{"formula": "ZrNb2Sb", "sg": "Cmcm", "xc": "DFT (r2SCAN)", "enthalpy of formation [eV per atom]": -0.47}
{"formula": "MnSc2Si2Ti", "sg": "P-4m2", "xc": "DFT (r2SCAN)", "enthalpy of formation [eV per atom]": -0.71}